Within the study of doping limits (r2SCAN, against HSE06's band edges), Bi3Al5O12 (Ia-3d) is found to have a p-type pinning energy relative to the VBM of 0.46 eV.

Within the study of doping limits (r2SCAN, against HSE06's band edges), β-TeO3 is found to have a p-type pinning energy relative to the VBM of 1.03 eV and an E_C − E_F at the n-type doping limit of -2.06 eV.

wurtzite-derived Zn2SbN3 (Cmc21) was studied in the study of doping limits (r2SCAN+rVV10, against HSE06's band edges), where its p-type pinning energy relative to the VBM equals 0.84 eV and its E_C − E_F at the n-type doping limit equals -0.89 eV.

Within the study of doping limits (r2SCAN, against HSE06's band edges), MgSc8(SH)6Se2S8 (C2) is found to have a p-type pinning energy relative to the VBM of 1.04 eV, an E_C − E_F at the n-type doping limit of 1.06 eV and a lower of the n-type and p-type doping limits of 1.04 eV.